DFT results

When Cl substituting for Se (next to 1 Sn and 2 W) in a sheet of W2SnS4Se2 (16.7% Cl) is calculated with r2SCAN (remark: doubtful), the workfunction is 5.05 eV.
We ran HSE03 on the monoclinic La2PtSi2(010) surface [C2/m] (slab thickness = 8.6 Å) and found that its workfunction is 3.32 eV.
When a sheet of PdNb2S2Se4 [C2/m] (1 layer) is calculated with rVV10, the workfunction is 5.48 eV.
When the (010) surface of YNiAl3 [Pnma] (8.0 Å film) is calculated with r2SCAN, the workfunction is 4.09 eV.
When the orthorhombic Ta5W(010) surface [Cmmm] (slab thickness = 13.8 Å) is calculated with r2SCAN+SOC, the workfunction is 4.87 eV.
We ran vdW-DF2 on the monoclinic Tc2P3(100) surface [C2/m] (slab thickness = 15.3 Å) and found that its workfunction is 5.41 eV.
When the (10-11) surface of RuRh4 [R-3m] (6.9 Å film) is calculated with HSE06, the workfunction is 4.55 eV.
When a (100)-oriented film of Fe3Ir8 (≈8-Å-thick layer, film plane {510} in the underlying cubic frame, outermost Ir exchanged for Rh) is calculated with PBEsol, the workfunction is 4.99 eV.
When the (110) surface of schreibersite (Fe2NiP) (slab thickness = 12.5 Å) is calculated with PBEsol, the workfunction is 4.79 eV.
When the monoclinic Sc2CoSiGe(010) surface [C2/m] (slab thickness = 5.9 Å) is calculated with r2SCAN+rVV10, the workfunction is 4.09 eV.
We ran HSE06 on the tetragonal Co2PdNi2(110) surface [I4/mmm] (slab thickness = 5.4 Å) (remark: doubtful: the cells may be in different spin or electronic states, so their differences needn't come from the stated change) and found that its workfunction is 4.33 eV.
When the (110) surface of La2RuPd [Fm-3m] (7.5 Å film) is calculated with HSE06, the workfunction is 3.13 eV.
We ran HSE06 on a (101)-oriented film of Sc2O (around 12 angstroms thick, outermost scandium swapped out for lutetium) and found that its workfunction is 3.18 eV.
We ran PBEsol on the trigonal CoAg2Cu3(10-10) surface [P-3m1] (slab thickness = 4.6 Å) and found that its workfunction is 4.63 eV.
We ran LDA on a (110) film of Nb2IrPd (about 8 Å thick) and found that its workfunction is 4.51 eV.
We ran r2SCAN on the trigonal Y3Ag2Al(10-10) surface [P-3m1] (slab thickness = 17.5 Å) and found that its workfunction is 2.97 eV.
When the (110) surface of SrCa5Mg4 [P4/mmm] (8.4 Å film) is calculated with r2SCAN, the workfunction is 2.98 eV.
When the (010) surface of La3Al4Ge2 [C2/m] (8.6 Å film) is calculated with v2-sregTM, the workfunction is 3.91 eV.
When the (100) surface of Ta5Pt [C2/m] (19.3 Å film) is calculated with PBEsol, the workfunction is 4.29 eV.
Experiment gives Te (amorphous) a work function of 4.95 eV. We ran MS2 on the (110) surface of cubic Te (tellurium) [Pm-3m] (slab thickness = 8.9 Å) and found that its workfunction is 4.91 eV.
When the (11-20) surface of hexagonal Hf2PbC (hafnium lead carbide) [P63/mmc] (slab thickness = 6.7 Å) is calculated with rev-vdW-DF2, the workfunction is 3.75 eV.
When the monoclinic Sr2Ni2Sn2N(010) surface [C2/m] (slab thickness = 10.4 Å) is calculated with HSE06, the workfunction is 3.69 eV.
We ran vdW-DF2 on the (110) surface of half-Heusler MgPdSb [F-43m] (15.5 Å film) and found that its workfunction is 4.35 eV.
We ran HSE06 on the (110) surface of Nb5Pd4As4 [I4/m] (22.2 Å film) and found that its workfunction is 4.18 eV.